Calculated properties

Within hybrid DFT (HSE06), the point defect C_P in Ba5Bi2P (space group P-1) (on 1 of 4 sublattice sites) is found to have a density of states within about 0.4 eV of the Fermi energy of 0.456 states/eV per atom.
The (110) facet of YScZnIn (space group F-43m) (5.0 Å thick film) was studied in HSE12s, where its computed bandgap energy equals 0.00 eV.
Within DFT-PBEsol, a (001) film of WPd4 (about 8 Å thick, with Ag for the outermost Pd) is found to have a WF of 4.55 eV.
Si substituting for In (next to 1 As and 5 Sb) in In7As3Sb4 (space group C2/m) (1 in 21) was studied in DFT (r2SCAN), where its a equals 13.69 Å, its unit-cell edge length b equals 4.132 Å, its cell length c equals 12.77 Å, its avg. dopant–NN distance (6 neighbors) equals 2.784 Å and its relative change in mean atomic volume equals -0.845 %.
Within hybrid DFT (HSE06), the (101) facet of lithium chloride (space group P42/mnm) (10.1 Å thick film) is found to have a surface energy of 0.23 J m⁻².
The (110) facet of IrCo2Al (space group P4/mmm) (7.4 Å thick film) was studied in PBEsol+DMFT, where its largest long-lived d-shell local moment in the paramagnetic state equals 0.628 Bohr magnetons, its maximum instantaneous local moment of a d shell equals 1.555 Bohr magnetons and its QP mass enhancement equals 1.651.
The point defect Ba_La in La2AgF8 (space group C2/m) (on 1 of 6 sublattice sites) was studied in r²SCAN+SOC, where its density of states within about 0.4 eV of the Fermi energy equals 0.215 states/eV per atom.
Within DFT-PBEsol, the neutral point defect V_N (3-fold site) in LiSr2Fe2N3 (space group C2/c) (32 atoms/cell) is found to have a mean radial displacement of the defect's first coordination shell (positive outward) of 0.085 Å and a maximum atomic displacement in the host lattice of 0.149 Å.